LiSiBO₄ in I-4, no. 82 was studied in an optimally tuned hybrid, where its calculated band gap Eg equals 10.70 eV.

Within r2SCAN, Li2Ca2Ta3O10 in I4/mmm is found to have an E_form of -3.04 eV per atom.